With r²SCAN+rVV10, we obtain for the (110) Ti₃NbRu₄ surface in P4/mmm (6.5 Å film) a surface energy of 2.94 J/m².
Calculations on the (100) surface of RhPtNi2 in I-4m2 (7.3 Å film) with optB88-vdW yield a work function of 5.20 eV.
With DFT (r2SCAN), we obtain for an In_Mg center in MgCu₂Zn₄ in I4/mmm (1 in 4) a density of states within about 0.4 eV of the Fermi level of 0.289 states/eV per atom.
With DFT (PBEsol), we obtain for Ni₃Ag₇Cu₂Sn₄ in Pm a density of states within about 0.4 eV of the Fermi level of 0.434 states/eV per atom.
Calculations on Pb₃Sn₂S₂Te₃ in Cm with DFT (PBEsol) yield a formation energy of -0.40 eV per atom.
With DFT (LDA), we obtain for an Al_Mo center (site 4 of 4) in ordered MoSe₀.₇₅Te₁.₂₅ in Pm (25% Al) (remark: doubtful) a net spin moment of the cell of 0.255 μB and a largest spin moment on one atom of 0.126 μB.
With DFT (PBEsol), we obtain for the (110) Cs₂KNiF₆ surface in Fm3̄m (6.3 Å film) a surface energy of 0.30 J/m².
Calculations on the (100) surface of GaI2 in C2 (16.5 Å film) with PET-OMat-S (machine-learned potential) yield a surface energy of 0.02 J/m².
Calculations on the (001) MgRuO₄ surface in P2/c (12.6 Å film) with DFT (PBEsol) yield a density of states within about 0.2 eV of the Fermi level of 0.660 states/eV per atom.
Calculations on CsRbMgI₄ in I4mm with r²SCAN+rVV10 yield an energy of mixing from Cs2MgI4 and Rb2MgI4 in the I4/mmm structure of 1.465 meV/atom.
Calculations on the (001) LiCaSb surface in Pnma (16.4 Å film) with hybrid DFT (HSE06) yield a computed smallest direct gap of 1.211 eV.
Calculations on a v_Hf× center in HfRuRhIn in F4̄3m (32-atom cell, from the pure elements) with hybrid DFT (HSE06) (remark: doubtful: it includes the strain energy of another functional's geometry) yield a formation energy of 5.77 eV.
Calculations on SnGeSe₂Te₂ in P1 with HLE16 yield a hole mass (harmonic mean over directions) of 0.794 m_e and a median energy of the optical transitions of 3.716 eV.
Calculations on an In_P× center (next to 3 Al and 1 In) in InAl₃P₂Sb₂ in P3m1 (32-atom cell) with hybrid DFT (HSE06) yield a computed widest gap near the Fermi level of 0.325 eV and a computed gap between filled and empty levels of 0.000 eV.
Calculations on Ti substituting for Nb in A15 Nb3Al in Pm-3n (1 in 24) with DFT (r2SCAN) yield a substitution energy of -0.11 eV.
Calculations on the (001) TaNi₆Cu₅ surface in P2/m (18.4 Å film) with hybrid DFT (HSE06) yield a computed band gap of 0.00 eV.
With AM05, we obtain for a Hg_Au center in CsCl-type cesium auride in Pm3̄m (1 in 16) (remark: doubtful: it includes the strain energy of another functional's geometry) a substitution energy of 0.03 eV.
With DFT (r2SCAN), we obtain for Ba₂Pt₃AgSn₄ in P4̄m2 a lattice constant a of 4.775 Å and a lattice constant c of 10.82 Å.
With hybrid DFT (HSE06), we obtain for IrCuZn₆ in Pmm2 a density of states within about 0.4 eV of the Fermi level of 0.242 states/eV per atom.
Calculations on a N_C× center in Ta₄CN in C2/m (36-atom cell) with DFT (r2SCAN) yield a density of states within about 0.4 eV of the Fermi level of 0.383 states/eV per atom.
Calculations on a Hᵢ× center in NaHgBiF₆ in P3 (27-atom cell, from the pure elements) with hybrid DFT (HSE06) (remark: doubtful: it includes the strain energy of another functional's geometry) yield a formation energy of 0.91 eV.
With r²SCAN+rVV10, we obtain for Mn₂Zn₅Ga in Pbam a density of states within about 0.4 eV of the Fermi level of 0.379 states/eV per atom, a spin polarisation near the Fermi level of -33.67 % and a largest spin moment on one atom of 3.489 μB.
With DFT (LDA), we obtain for BaSrBiF₂ in I4mm a volume of 24.4 Å³ per atom.
Calculations on a (100) film of Pd4Au4Bi (about 9 Å thick (on the ordered crystal's own axes), with Li for the outermost Au) with hybrid DFT (HSE06) yield a work function of 3.94 eV.
Calculations on a thin (112̄0)-oriented layer of LaCrAs₂ (about 8 Å thick (on the ordered crystal's own axes)) with DFT (PBEsol) yield a magnetic moment of 0.72 μB per atom.
With EAM (force field), we obtain for Mg₂Pd₅Al in Pbam (remark: doubtful: it relaxed to a cell whose proportions differ from the given one's by over 8%) a bulk modulus of 124 GPa.
With DFT (PBEsol), we obtain for a thin (010)-oriented layer of CaAgGe₂ (about 8 Å thick (on the ordered crystal's own axes), with Cd for the outermost Ag) a mean distance to the nearest neighbour of 2.681 Å, a height between the outermost atoms of 7.061 Å and a distance from a replaced site to the nearest atom of the rest of the film of 2.634 Å.
Calculations on a v_N× center (next to 3 Mo and 3 W) in Ta₂W₂MoN₅ in P6̄m2 (40-atom cell, from the pure elements) with DFT (PBEsol) yield a formation energy of 0.50 eV.
With hybrid DFT (HSE06), we obtain for the (001) Sr₂IrN₂ surface in I4/mmm (12.4 Å film) a work function of 1.36 eV.
Calculations on Fe substituting for Mn in CsMnCl3 in Pm-3m (1 in 8) with DD-PBE0 yield a computed gap between filled and empty levels of 4.779 eV, a net spin moment of the cell of 1 μB and a largest spin moment on one atom of 4.530 μB.
Calculations on a Bi_Sn center (site 6 of 6) in Si₇GeSn₆ in Imm2 (1 in 12) with MS-B86bl (remark: doubtful: it includes the strain energy of another functional's geometry) yield a substitution energy of 1.18 eV.
With hybrid DFT (HSE06), we obtain for a P_Pt× center in TmPtP in P6̄m2 (24-atom cell) a density of states within about 0.4 eV of the Fermi level of 0.296 states/eV per atom, a spin polarisation near the Fermi level of -5.31 %, a net spin moment of the cell of 16.12 μB and a largest spin moment on one atom of 2.005 μB.